Simulation summary

compound & symmetry & case & theory & remark & surface energy per unit area [J m-2] \\
\hline
LiMnP & P$\bar{6}$2m & (11$\bar{2}$2) face & r²SCAN & - & 0.81 \\
Fe$_{3}$Ge & Fm$\bar{3}$m & (331) face & r²SCAN & perhaps lowered by a distortion & 1.67 \\
Mn$_{3}$IrB & Pm$\bar{3}$m & (100) face & r²SCAN & - & 0.98 \\
Cs$_{2}$CdSe$_{3}$ & Cc & (211) face & r2SCAN+rVV10 & - & 0.30 \\
Mo2NiB2 & P4/mbm & (201) surface, no spin & r²SCAN & - & 2.90 \\
Cs2BaTiSe5 & P212121 & (001) surface & r2SCAN+rVV10 & - & 0.39 \\
LuCuO$_{3}$ & P2$_{1}$2$_{1}$2$_{1}$ & (100) face & r2SCAN+U & - & 1.11 \\
TiCo2Be & R-3m & (11-20) surface & r²SCAN & - & 2.48 \\
(051) TmB18C3 surface & Imm2, No. 44 & - & r²SCAN & may be polar & 2.93 \\
Li$_{2}$Mn$_{2}$GaTe$_{5}$ & C2 & (110) face & r²SCAN & - & 0.33 \\
BaCo$_{2}$N$_{2}$ & I4/mcm & (001) face & r²SCAN & - & 0.79 \\
NaSrP & P4/nmm & (110) surface & r2SCAN+rVV10 & - & 0.70 \\
C30H10O2N10S12 & P-1 & (010) surface & r2SCAN+rVV10 & - & 0.16 \\
KCoO$_{2}$ & I$\bar{4}$2d & (101) face & r²SCAN & - & 0.56 \\
Ni$_{2}$CrO$_{5}$ & I4$_{1}$/amd & (001) face & r2SCAN+U & - & 0.87 \\
Zr$_{3}$NbFe$_{8}$ & P$\bar{4}$m2 & (201) face & r2SCAN+rVV10 & - & 2.82 \\
ordered K$_{0.5}$Na$_{0.5}$MoO$_{3}$ & P4/mmm & (211) face & r²SCAN & - & 1.15 \\
ordered SnTe$_{0.5}$S$_{0.5}$ & R$\bar{3}$m & (11$\bar{2}$6) face & r2SCAN+rVV10 & perhaps lowered by a distortion & 0.32 \\
LiV$_{3}$Se$_{4}$ & P$\bar{4}$3m & (310) face & r²SCAN & perhaps lowered by a distortion & 0.58 \\
AgFe$_{2}$OF$_{5}$ & Pmma & (001) face & r2SCAN+U & may be polar & 1.18 \\
C$_{2}$SO$_{4}$F$_{4}$ & P2$_{1}$/c & (21$\bar{2}$) face & r2SCAN+rVV10 & - & 0.12 \\
Fe$_{6}$SiB & P2$_{1}$/m & (010) face & r²SCAN & - & 2.17 \\
Ag$_{2}$CuAsS$_{4}$ & I$\bar{4}$2m & (211) face & r2SCAN+rVV10 & may be polar & 0.47 \\
ScAsO4 & P2/c & (010) surface & r²SCAN & - & 0.56 \\